Simulation summary

amorphous InGaZnO4 of low density (5.53 g/cm³), O atom (neighbours Ga at 1.87 Å (which has 4 O), Zn at 1.88 Å (4 O), Ga at 2.07 Å (5 O), Zn at 2.20 Å (4 O)), defect-free, quenched sample 2, 1 eV broadening, energy scale calibrated to ZnO's measured peak by r²SCAN with half a core hole (remark: not checked against measurements; a learned potential made the glass) → O K-edge XAS peak cross-section (1st of 2 peaks) 1.43 Mb, σ_peak (O K-edge, 2nd of 2 peaks) 0.72 Mb